1. W4SSe6Te in Cm: r2SCAN+D3(BJ) enthalpy of formation -0.58 eV/atom
2. Sr₂SiMnO₆ in P3̄m1: PBEsol (remark: not the ground state; doubtful) harmonic mean of the directional hole effective masses 1.651 m₀
3. ScSn3As4 in Pm-3m: r²SCAN atomic volume 23.1 Å3/atom
4. CoPdSi₂ in P2₁, -4.5% biaxial strain in the (001) plane, other dimensions held: PBEsol nearest-neighbor distance averaged over all atoms 2.307 Å, shortest bond length from Pd to its first coordination sphere 2.363 Å, maximum distance from Pd to its first-shell neighbors 2.831 Å
5. Ir₂TlPb₂ in P3̄m1: PBEsol atomic volume 21.4 Å3/atom
6. Ge₃N₂P₂ in Pm, +2% biaxial strain in the (001) plane: PBE DOS within ~0.4 eV of EF 0.157 states/eV per atom, average in-plane normal stress (+ tensile, − compressive) 3.185 GPa
7. BiScSeTe2 in R3m: HSE06 theoretical smallest valence-to-conduction band gap at the same k-point 0.946 eV
8. SnGeO₄ in Cmmm: PBE wavenumber of the lowest-lying optical phonon at the Brillouin zone centre (negative if imaginary) 120.5 1/cm